compound	system	method	remark	lower limit of log10(uptake rate on TiN(100) / uptake rate on Si3N4) at 350 °C	upper limit of log10 of the uptake rate on TiN(100) over that on Si3N4 at 350 °C
clean TiN(100) vs. amorphous Si3N4 (4.3 NH2/nm², 4.3 NH/nm²)	initial uptake of RuO4 after the inhibitor pyrrole (100 Pa; a full layer wherever it stays), precursor at 10 Pa	transition-state theory on optB88-vdW//r²SCAN+rVV10 (no better than guessing on published processes)	r2SCAN+rVV10 missed its lab check on sticking probabilities; first steps on ideal surfaces, not a film's selectivity; one patch of a glass that a learned potential made; the limits are for a further step that takes 1 s or no time; the slab has a lower form; this approach missed its lab check on selectivity; uptake on Si3N4 is rough; uptake on TiN(100) may be too high	6.7	8.4